Within PET-OMat-S (machine-learned potential), MnNi₃Ga₂ (101̄0) (space group #164) (7.0 Å thick layer) is found to have a surface energy of 1.64 J/m². SrMg₂Rh₂ (1 0 0) (space group #127) (11.6 Å thick layer) was studied in PET-MAD-S 1.6 (machine-learned potential), where its surface energy equals 1.29 J/m². Within HSE06 hybrid DFT, LaSe₂ (0 0 1) (space group #14) (16.8 Å thick layer) is found to have a surface energy of 0.69 J/m². Sc₂RuSn (1 1 0) (space group #123) (6.8 Å thick layer) was studied in HSE06 hybrid DFT (remark: doubtful: it includes the strain energy of another functional's geometry), where its surface energy equals 1.48 J/m².